Calculated properties

Q: What does r2SCAN+rVV10//rev-vdW-DF2 give for the reaction CuCl* → Cu* + Cl* on Al-terminated θ-CuAl2(001) precovered with 19.2 H per nm² (1.46 nm² cell) (remark: the same calculation in rev-vdW-DF2 missed its lab check on clean surfaces' barriers; the surface itself rearranges; the barrier may be too high, as the path starts above the reactants' lowest state; the saddle has no imaginary mode on a rigid slab; the layer rearranges into a higher form than its reference, and a lower one may exist; the saddle is mainly another motion than the bond's breaking)?
A: The reverse activation energy relative to the separately adsorbed products is 1.14 eV.

Task: estimate the result of a mean-field microkinetic model on optB88-vdW//rev-vdW-DF2 (worse than guessing on published processes) for Ir growth on Ir(100) by thermal ALD with alternating Ir(CH2CHCHCH2)Cp and O3 pulses (doses: 10 Pa for 2 s then 100 Pa for 10 s, with 5 s purges) (remark: this model missed its lab check; depends on steps whose barriers are unknown; the model has no sink for the precursor's carbon, so any that stays limits growth; self-limited growth).
Answer: net per-cycle Ir growth at 100 °C 2.0 atoms/nm², net per-cycle Ir growth at 200 °C 2.0 atoms/nm² and net per-cycle Ir growth at 300 °C 2.1 atoms/nm²

Task: estimate the HSE06 hybrid DFT result for (V_O + F) near the interface of amorphous SiO2 with overlying monoclinic HfO2(001) (0.7 Å into the monoclinic HfO2 from interface 1) (remark: one site in one model; not checked against measurements).
Answer: binding energy (positive if bound) relative to interstitial F 3.4 Å into the monoclinic HfO2 (Fermi level at the VBM of monoclinic HfO2) 3.52 eV and binding energy (positive if bound) relative to interstitial F 3.4 Å into the monoclinic HfO2 (Fermi level at mid-gap of monoclinic HfO2) 3.52 eV

Q: What does HSE06 hybrid DFT give for H interstitial in 4:1:1 (In:Ga:Sn) amorphous In-Ga-Sn oxide (155-atom sample no. 6, Fermi level at the conduction band minimum, against ½H2) (remark: a learned potential made the glass; not checked against measurements)?
A: The E_form (q = +1, most stable site) is -1.69 eV and the formation energy at the most stable site in charge state -1 (hydride only at charge -1) is 1.14 eV.

Task: estimate the r2SCAN-D4//ωB97X-D3(BJ) result for gaseous Co(SiHCl2)Cl (remark: a ground state's spin is unsure).
Answer: energy of the S = 1/2 state relative to the S = 3/2 state -8.5 kJ mol⁻¹

Task: estimate the rev-vdW-DF2 result for the band of the bend of OH bonded to Si (the highest in wavenumber of 3 such; one mode per cell) at the reacting site before the step Hf-O-H* + TiCl4 → Hf-O-TiCl3* + HCl (earlier: HfCl4 binds at O-H and loses Cl as HCl, then H2O replaces the grafted group's Cl with OH, releasing HCl (three times)) on hydroxylated α-cristobalite SiO2(101) (single silanols, 4.9 OH/nm²) (1.6 nm² cell) (remark: not checked against measurements).
Answer: surface-normal component of the infrared intensity per cell 33 km/mol

Task: estimate the DFT (PBEsol) result for an isolated Fe adatom at the B-type step (triangular microfacet) on Au(111) (remark: the same calculation in r2SCAN+rVV10 missed its lab check on metal adatoms).
Answer: Ead at the lower side of the step edge (isolated-atom reference, negative = stable) -4.269 eV

Q: What does harmonic transition-state theory on rev-vdW-DF2 give for RuOF4(ads) → RuOF3(ads) + F(ads) on Ru(0001) at a B precoverage of 23.6 nm⁻² (1.02 nm² cell) (remark: this method missed its lab check on clean surfaces' barriers; the layer has a lower arrangement that the search missed; the search may have missed a lower arrangement of the layer; may be too fast, as any rise to the separated fragments isn't counted)?
A: The log10 γ at 300 °C, γ = reaction probability per gas-surface collision is 0.0.

Task: estimate the DFT (PBEsol) result for the band of the Ga-O stretch of OH bonded to Ga (the higher in wavenumber of 2 such; one mode per cell) at the reacting site before the step O-H* + TiCl4 → O-TiCl3* + HCl on amorphous InGaZnO4 with 6.9 OH per nm² (1.2 nm² cell) (remark: one small patch, and a learned potential made the glass).
Answer: average length of the stretching bonds 1.785 Å

Q: What does HISS give for a Fe-for-Mg substitution in rock-salt MgO (net spin 4 μB at charge 0 and 3 μB at charge -1) (remark: the carrier changes its orbital on the way; such barriers missed their lab check, and real ones can be far lower)?
A: The electron capture barrier Eb (classical, CCD, initial charge state q = 0) is 0.01 eV and the electron capture barrier from Marcus theory (initial charge state 0) is 0.01 eV.

Task: estimate the r2SCAN meta-GGA result for F bound to the Zr vacancy in ZrSi2 (space group Cmcm) (F next to 1 Si, host Si displaced off the lattice sites) (remark: not checked against measurements).
Answer: interstitial F–vacancy binding energy without zero-point correction (positive = attractive) 1.24 eV and interstitial F–vacancy binding energy including zero-point energy (positive = attractive) 1.24 eV

Q: What does r2SCAN meta-GGA give for He_i migration in Ti2AlC (space group P63/mmc) (at the highest saddle for diffusion within the (001) plane, He next to 1 Ti and 2 Al)?
A: The vibrational quantum of He for the lower of two modes orthogonal to the reaction coordinate (rigid host) is 60 meV and the vibrational quantum of He for the higher of two modes orthogonal to the reaction coordinate (rigid host) is 81 meV.

Q: What does r2SCAN+rVV10 on rescaled r2SCAN geometries give for Ar trapped at a vacancy of Si in Ni2Si (space group Pnma) (Ar next to 10 Ni and 2 Si, including the vacancy's formation, Ar taken from Ar gas, removed Si referred to the pure element) (remark: not checked against measurements)?
A: The dissolution energy neglecting zero-point vibrations is 8.24 eV and the ΔE_sol (with r2SCAN ZPE correction) is 8.28 eV.

Q: What does ωB97M-V/C-PCM//B3LYP-D4 give for the aqueous cleavage of the Si-N bond of Si(OH)3-NHSiH3 (a cluster model of silicon nitride) by water (helped by H2SO4) (3 further explicit waters, etchant at 1 mol/L, its parts already together, associative path) (remark: this method missed its lab check)?
A: The G(reactant complex) − G(separated reactants) at 25 °C is 3.9 kJ mol⁻¹.

Q: What does r2SCAN meta-GGA give for palladium impurity atoms dissolved in NiSi2 (space group Fm-3m) (rich limits set by the pure elements or spontaneous vacancies, ignoring other compounds) (remark: not checked against measurements)?
A: The Q_int (equilibrium, Ni-rich, from the most stable site) is 4.74 eV and the Q_int (equilibrium, Si-rich, from the most stable site) is 4.57 eV.

Task: estimate the vdW-DF2 result for CoCp2 adsorbed on bare Ta(110) (coverage 0.81 per nm², reacted: split into CoC10H9 (on Ta) and H (on Ta), 3 Co-C and 2 C-H bonds opened and 1 Co-H bond formed) (remark: the same calculation in r2SCAN+rVV10 missed its lab check; other products may be lower).
Answer: reactive adsorption energy E_ads vs. gas-phase adsorbate (more negative = stronger binding) -3.09 eV

Task: estimate the r2SCAN+rVV10 result for monolayer SnGeSe2 in the SnS structure, Ge and Se on top, Sn and Se at the bottom (uniform polarization reversal at fixed lattice, s is the path length over all atoms) (remark: not checked against measurements).
Answer: energy at reaction coordinate s = 1.5 Å with respect to the initial structure 191.3 meV per 4-atom cell, energy at reaction coordinate s = 1.68 Å with respect to the initial structure 58.2 meV per 4-atom cell and energy at reaction coordinate s = 1.87 Å with respect to the initial structure 0.0 meV per 4-atom cell

Q: What does harmonic transition-state theory on r2SCAN+rVV10//rev-vdW-DF2 give for the dissociation of adsorbed CH3C into adsorbed CH3 and adsorbed carbon on the Ni/Si-terminated NiSi(010) surface (axis setting b < a < c) (remark: the same calculation in rev-vdW-DF2 missed its lab check on barriers; the barrier may be too low, as DFT didn't follow the whole path)?
A: The log10 of the rate constant of the forward reaction in s⁻¹ at 200 °C is -1.0, the log10 of the rate constant of the forward reaction in s⁻¹ at 300 °C is 1.5, the log10 of the rate constant of the forward reaction in s⁻¹ at 400 °C is 3.3 and the log10 kb (s⁻¹ per site, unit coverages) at 300 °C is 0.5.

Task: estimate the DFT (PBEsol) result for a Fe-for-Ta substitution in rock-salt TaC (space group Fm-3m) (remark: not checked against measurements).
Answer: triply degenerate eigenvalue of the elastic dipole tensor (> 0 for dilatation of the crystal) -5.4 eV

Q: What does r2SCAN meta-GGA give for TiSi2 (space group P6222) (C40 structure, in shear on (0001) along [-12-10], other stresses relaxed)?
A: The length of the most stretched Si–Si bond at 17.5% shear strain is 2.626 Å, the length of the most stretched Si–Si bond at 21% shear strain is 2.667 Å and the length of the most stretched Si–Si bond at 24.5% shear strain is 2.715 Å.

Q: What does HSE06 hybrid DFT give for the carbon interstitial (C_i) in the vicinity of the Al2O3–4H-SiC(0001) interface (1.7 Å into the 4H-SiC from interface 2, the C face, (000-1), of 4H-SiC against Al2O3, bonded to 2 C at charge +2, bonded to 2 C + 1 Si at charge -2, Fermi level at the VBM of 4H-SiC, against graphite) (remark: one site in one model; includes a wider rearrangement of the stack; the defect moves or rebonds away from this site; not converged with the cell's size; not checked against measurements)?
A: The E_form(q = +2) is 0.39 eV, the E_form(q = +1) is 1.76 eV, the E_form(q = 0) is 2.61 eV, the E_form(q = -1) is 4.28 eV and the E_form(q = -2) is 6.94 eV.

Q: What does rev-vdW-DF2 give for (benzene)(1,3-cyclohexadiene)ruthenium adsorbed on W(110), with half a layer of O in threefold hollows (2×1) (coverage 0.88 per nm², intact) (remark: partly dissociated, with a bond stretched by over 18%; at best metastable, as a reacted form is lower in r2SCAN+rVV10)?
A: The shortest bond length between an Ru atom of the adsorbate and an W atom of the surface is 2.77 Å.

Q: What does rev-vdW-DF2 give for the reaction Al(Me-amd)I* → Al(Me-amd)* + I* on Al/Cu-terminated η2-CuAl(001) (axes b < c < a) (Me-amd: N,N'-dimethylacetamidinate) (remark: this method puts whole depositions too far uphill)?
A: The reaction energy with each species adsorbed separately is 0.59 eV.

Task: estimate the transition-state theory on HSE06-D3(BJ)//r2SCAN+rVV10 with a ωB97M-V cluster correction result for the reaction N-H* + Si2H6 → N-SiH2(SiH3)* + H2 (first ligand exchange) on β-Si3N4(0001) surface with 6.0 NH2/nm² and 6.0 NH/nm² (1.50 nm² cell) (remark: r2SCAN+rVV10 missed its lab check on barriers).
Answer: log10 k for the surface reaction of the adsorbed reactant (k in s⁻¹, 300 °C) -0.6 and log10 k for the surface reaction of the adsorbed reactant (k in s⁻¹, 400 °C) 1.3

Task: estimate the RPBE result for Al on Ge's site next to Bi on Ge's site in diamond-cubic Ge (space group Fd-3m) (at the measured lattice, charge 0, C3v symmetry, local vibrational mode: the 2nd highest of 2, mainly a stretch of Bi-Al).
Answer: harmonic frequency calculated in the 64-atom host supercell with one k-point 298 cm^-1

Task: estimate the HSE06 (partly with r2SCAN force constants) + T-matrix and Boltzmann transport result for a Cl interstitial defect in α-GaN (charge +1, no free-carrier scattering, 1e20 defects/cm³) (remark: the same calculation in r2SCAN missed its lab check on dopants that give free carriers; the defect's scattering is probably a little low; rough, as a distortion around the defect is nearly unstable).
Answer: mean inverse phonon lifetime at 1 THz from defect-induced force-constant changes alone 19 ns⁻¹, mean inverse phonon lifetime at 1.5 THz from defect-induced force-constant changes alone 410 ns⁻¹, mean inverse phonon lifetime at 2 THz from defect-induced force-constant changes alone 73 ns⁻¹, mean inverse phonon lifetime at 3 THz from defect-induced force-constant changes alone 25 ns⁻¹, mean inverse phonon lifetime at 4 THz from defect-induced force-constant changes alone 68 ns⁻¹ and mean inverse phonon lifetime at 6 THz from defect-induced force-constant changes alone 84 ns⁻¹

Task: estimate the HSE06 (partly with r2SCAN force constants) + T-matrix and Boltzmann transport result for As on Zn's site in zinc-blende ZnSe (space group F-43m) (charge +1, no free-carrier scattering, 1e20 defects/cm³, 300 K, relaxation-time approximation) (remark: the same calculation in r2SCAN missed its lab check on dopants that give free carriers; the defect's scattering is probably a little low; from a small supercell, whose images affect the defect strongly).
Answer: frequency up to which the spectral thermal conductivity integrates to 50% of κ_lat 1.7 THz and phonon mean free path (MFP) at which cumulative κ reaches 50% of the total 59 nm

Task: estimate the DD-PBE0 on HSE06 geometries result for a B-on-N antisite in BN (space group F-43m) (charge +1, spin 1/2, about Cs symmetry, nucleus: B with 3 N at 1.52 to 1.54 Å and 1 B at 1.73 Å, 1.73 Å from the atom with the most spin) (remark: the ground state is unsure).
Answer: isotropic ¹¹B hyperfine coupling constant 55.6 MHz, ¹¹B anisotropic hyperfine constant b (A∥ = a + 2b) 23.0 MHz, nuclear quadrupole coupling constant of ¹¹B 0.85 MHz and site spin magnetisation (Voronoi-cell integration) 0.222 electrons

Q: What does CCSD(T)//ωB97X-D3(BJ) give for the gas-phase dissociative ionization e⁻ + GaBr3(SMe2) → GaBr3⁺ + Me2S + 2 e⁻ (remark: not checked against measurements)?
A: The thermodynamic threshold energy at 0 K is 11.58 eV.

Task: estimate the HISS result for the vacancy-O pair (V_C–O_C) in 4H-SiC (on the hexagonal site of C and the quasi-cubic site of C, net spin 0 μB at charge 0 and 1 μB at charge -1, in a metastable form at charge 0).
Answer: offset ΔQ of the potential energy curve minima for charge states 0 and -1 1.04 amu^½ Å and maximum ionic displacement between the 0 and -1 charge states 0.09 Å

Task: estimate the r2SCAN+rVV10 result for an N atom (in H6NSi3; bonded to 3 Si, and to Pd of the surface) of reacted trisilylamine (split into H6NSi3 (on Pd) and 3 × H (on Pd)) on clean Pd(111) (coverage 0.95 per nm²) (remark: other products may be lower).
Answer: min. N-Si bond distance 1.79 Å, length of the longest nitrogen–silicon bond 1.80 Å, distance from adsorbate N to the bonded surface Pd atom 2.30 Å and vertical position with respect to the top non-H surface atom prior to adsorption 2.2 Å

Task: estimate the PBEsol ΔSCF on HSE06 geometries result for an Al atom (bonded to 3 O at 1.70 to 1.80 Å and 1 In at 2.79 Å; 1.9 Å from the defect's centre; 2.6 Å into the amorphous Al2O3 from the interface) at an O vacancy (charge 0; 0.8 Å into the amorphous Al2O3 from the interface) in a stack of cation-terminated In0.5Ga0.5As(001) capped with Al2O3 (remark: atoms' shifts narrowly missed their lab check; one small model of the interface; the alloy is an ordered stand-in; atoms move off their sites; the frozen core made Al's shifts 12% off in test molecules).
Answer: Al 2p BE shift (reference: mean peak position inside the amorphous Al2O3, defect absent) -0.68 eV, initial-state contribution to the Al 2p core-level shift relative to the mean line position inside defect-free amorphous Al2O3 0.24 eV and final-state contribution to the Al 2p core-level shift relative to the mean line inside defect-free amorphous Al2O3 -0.92 eV